DFT results

compound; space group; system; method; remark; transition-state energy for splitting CO2 in RPBE [eV]
MnP-type palladium monosilicide; No. 62; (0 1 1)-oriented surface; RPBE; on (011), nearest to Si, at a higher saddle than the lowest, with the bond at 1.23 Å; 0.83
Mn2Fe4Ga2H; P4/mmm; (112) surface; RPBE; on (112), next to Mn, at a higher saddle than the lowest, with the bond at 1.31 Å; 0.36
Pt2SeS; P-4m2; (110) surface; RPBE; on (110), C next to Pt, O to Se, at a higher saddle than the lowest, with the bond at 1.71 Å; 2.23